{"compound": "Rh3Ir5Sb8Se6S2", "space_group": "R3", "system": "gap: G0W0, wavelength: 365, period: 100, width: 30, height: 150", "method": "r2SCAN with the gap of G0W0@r2SCAN, with independent particles", "film refractive index at 365 nm": 3.90, "extinction coefficient k of the film at 365 nm": 2.48}
{"compound": "BiSb (bismuth antimonide)", "space_group": "Fm-3m", "method": "G0W0@r2SCAN", "inelastic lifetime τ of 2 eV electrons in the G0W0 approximation [fs]": 10.5, "inelastic mean free path of electrons at 2 eV from one-shot GW [nm]": 20.0, "inelastic mean free path of electrons at 5 eV from one-shot GW [nm]": 3.1, "G0W0 hole lifetime at 2 eV [fs]": 7.5, "G0W0 hole inelastic mean free path at 2 eV [nm]": 8.9}
{"compound": "Ba4CaSnNb2O12", "space_group": "R-3m", "method": "Meep, on r2SCAN with the gap of HSE06", "WGP extinction ratio at 193 nm [dB]": 36.4, "pass-axis transmittance of the wire grid at 193 nm [%]": 25}
{"compound": "ordered Mg2.5Zn0.5SbAs", "space_group": "P3m1", "method": "r²SCAN", "volume per atom [Å^3/atom]": 22.9}
{"compound": "Hf2WOs", "space_group": "Fm-3m", "method": "r2SCAN, from the Fermi surface", "⟨ħω_p⟩ [eV]": 6.98}
{"compound": "AuCu3-type ScIn3", "space_group": "Pm-3m", "method": "r²SCAN", "bulk modulus [GPa]": 65}
{"compound": "Zn4SbTe2I", "space_group": "I-42m", "method": "r²SCAN", "volume per atom [Å^3/atom]": 29.7}
{"compound": "MgBeTi2V2O8", "space_group": "C2221", "method": "r2SCAN+U", "G [GPa]": 88, "modulus of elasticity [GPa]": 227}